First-principles data

## aminated monoclinic HfO2(001) slab with 3.8 NH2 and 3.8 OH per nm², both in bridge sites, surface Hf atom (bonded to 5 O and N, and to O of the adsorbate; 1.3 Å below the adsorbate-free surface's top heavy atom) beside intact adsorbed acetic acid, coverage = 0.95/nm2
r²SCAN ΔSCF on r²SCAN+rVV10 geometries results
remark: its lab check passed, but had no case like this; the surface is metastable, as it has a lower form; its calibration, in a metal, may not carry over; at best metastable, as a reacted form is lower; a bond of the surface opens; less sure for a transition metal in a compound
Hf 4f7/2 XPS binding energy referred to the vacuum level of the surface before adsorption and calibrated to a single measured peak: 20.72 eV

## α-cristobalite SiO2(101) with 4.9 single silanols per nm², Hf atom (in Cl3HfOZn; bonded to O and 3 Cl) of the adsorbed product of the step Zn-O-H* + HfCl4 → Zn-O-HfCl3* + HCl (earlier: ZnMe2 binds at O-H and loses Me as CH4, then H2O replaces the grafted group's Me with OH, releasing CH4), coverage 0.61 per nm²
r²SCAN ΔSCF on r²SCAN+rVV10 geometries results
remark: its lab check passed, but had no case like this; its calibration, in a metal, may not carry over; the product may have lower forms; less sure for a transition metal in a compound
Hf 4f7/2 XPS binding energy referred to the vacuum level of the surface before adsorption and calibrated to a single measured peak: 22.80 eV